First-principles data

We ran transition-state theory with Eckart tunneling on ωB97M-V//ωB97X-D3(BJ) on the gas-phase oxidative addition MoCp2 + Si2H6 → Mo(SiH3)2Cp2 (remark: this method missed its lab check on rates; needs a change of spin, so may be far slower; may be far slower at low pressure; a path in another spin may be far faster) and found that its decadic logarithm of the limiting high-pressure reaction probability per collision for the S = 1 pathway at 100 °C is -12.2, its decadic logarithm of the limiting high-pressure reaction probability per collision for the S = 1 pathway at 200 °C is -10.7, its decadic logarithm of the limiting high-pressure reaction probability per collision for the S = 1 pathway at 300 °C is -9.7 and its decadic logarithm of the limiting high-pressure reaction probability per collision for the S = 1 pathway at 400 °C is -9.0.